First-principles data

Within HISS, interstitial hydrogen in amorphous InGaZnO4 quenched at 3 K/ps (168-atom cell, configuration 8, Fermi energy at the conduction band edge, ½H2 reference) (remark: a learned potential made the glass; not checked against measurements; includes a lasting rearrangement of the glass) is found to have an E_form at the most stable site (OH beside 2 trapped e⁻, q = -1) of 0.42 eV.